Calculated properties

Task: estimate the PBEsol result for Sr4S3Se [Pm-3m].
Answer: enthalpy of formation -2.2 eV atom⁻¹